Simulation summary

Nb2W2S7Te in P1, neutral Nb vacancy (4-fold site), 24-atom cell
functional: optB86b-vdW
density of states within about 0.4 eV of the Fermi level: 0.393 states/eV per atom

La2BiO2 in I4/mmm, Bi-site Mg (MgBi), with 20% magnesium
functional: hybrid DFT (HSE06)
density of states within about 0.4 eV of the Fermi level: 0.184 states/eV per atom

Mo2NiAl9 in P1
functional: DFT-LDA
density of states within about 0.4 eV of the Fermi level: 0.465 states/eV per atom

Sr2MgIr4Sb3 in P-4m2, neutral Mg antisite on the Sb site (MgSb) (4-fold site), cell size N_atoms = 30
functional: hybrid DFT (HSE06)
density of states within about 0.4 eV of the Fermi level: 0.331 states/eV per atom

TaMnGa2 in P4/mmm, neutral He interstitial, 32-atom cell
functional: DFT (r2SCAN)
density of states within about 0.4 eV of the Fermi level: 0.415 states/eV per atom
spin polarisation near the Fermi level: -11.31 %
largest spin moment on one atom: 3.602 μB

Ta2WVS8 in P-6m2, S-site Bi (Bi_S) (site 4 of 4), 1/24 substitution
functional: DFT-LDA
density of states within about 0.4 eV of the Fermi level: 0.641 states/eV per atom
spin polarisation near the Fermi level: -2.14 %
largest spin moment on one atom: 0.526 μB

TiPt4Se8Te2 in P3m1, neutral Cu interstitial, 45-atom cell
functional: DFT (r2SCAN)
density of states within about 0.4 eV of the Fermi level: 0.326 states/eV per atom
spin polarisation near the Fermi level: 20.72 %
net spin moment of the cell: 1.073 μB
largest spin moment on one atom: 0.374 μB

TiNi2Al5 in P2/m, In substituting for Al (site 3 of 4), 1 in 20
functional: hybrid DFT (HSE06)
density of states within about 0.4 eV of the Fermi level: 0.414 states/eV per atom